compound, theory, remark, thermodynamic energy threshold E_thr at 0 K [eV]
the gas-phase dissociative ionization e⁻ + RuCpEt(CO)2 → RuEt(CO)2 + Cp⁺ + 2 e⁻, PBE0-D3(BJ)//ωB97X-D3(BJ), not checked against measurements, 11.89
NH₂⁻ + Ge(NH₂) fragmentation channel in DEA to gaseous Ge(NH₂)₂, ωB97M-V//ωB97X-D3(BJ), not checked against measurements, 2.93
gas-phase dissociative electron attachment e⁻ + MgEtCl → MgEt + Cl⁻, CCSD(T)//ωB97X-D3(BJ), not checked against measurements, 1.37
gas-phase dissociative ionization e⁻ + BH(NHMe)2 → BH(NHMe)⁺ + NHMe + 2 e⁻, CCSD(T)//ωB97X-D3(BJ), not checked against measurements, 11.86
gas-phase dissociative electron attachment e⁻ + SiCl(OMe)3 → Si(OMe)3 + Cl⁻, r2SCAN-D4//ωB97X-D3(BJ), not checked against measurements, 1.46
gas-phase dissociative ionization e⁻ + ScCl2(OMe) → ScCl2 + OCH3⁺ (rearranged) + 2 e⁻, CCSD(T)//ωB97X-D3(BJ), not checked against measurements, 12.65
electron-impact production of F⁺ from gaseous SbF with neutral Sb and 2 free electrons in the final state, PBE0-D3(BJ)//ωB97X-D3(BJ), not checked against measurements, 21.50
gas-phase dissociative electron attachment e⁻ + In(CH2tBu)Cl2 → In(CH2tBu)Cl + Cl⁻, B2GP-PLYP-D3(BJ)//ωB97X-D3(BJ), not checked against measurements, 0.38
dissociative attachment process e + InBr₃ → Br + InBr₂⁻ in the gas phase, r2SCAN-D4//ωB97X-D3(BJ), not checked against measurements, -0.07
gas-phase AlH⁺ production via e⁻ + AlH(NH₃) → AlH⁺ + NH₃ + 2e⁻, B2GP-PLYP-D3(BJ)//ωB97X-D3(BJ), not checked against measurements, 8.60
polar dissociation of an isolated FeH₂(CO)₂ molecule to FeH₂(CO)⁻ and CO⁺ by electron impact, r2SCAN-D4//ωB97X-D3(BJ), not checked against measurements, 13.77
the gas-phase dissociative ionization e⁻ + PO(OH) → P(OH) + O⁺ + 2 e⁻, r2SCAN-D4//ωB97X-D3(BJ), not checked against measurements, 20.66
the gas-phase ion-pair formation e⁻ + AlOBr → AlBr⁺ + O⁻ + e⁻, CCSD(T)//ωB97X-D3(BJ), not checked against measurements, 12.05
the gas-phase dissociative electron attachment e⁻ + Te(SiH3)Cl → Te(SiH3) + Cl⁻, CCSD(T)//ωB97X-D3(BJ), not checked against measurements, -1.05
dissociative electron attachment to gas-phase SnH₂I₂ yielding H⁻ and SnHI₂, ωB97M-V//ωB97X-D3(BJ), not checked against measurements, 2.15
ion-pair production in the gas phase (e + NbFCl₃ → NbCl₃⁺ + F⁻ + e), ωB97M-V//ωB97X-D3(BJ), not checked against measurements, 10.31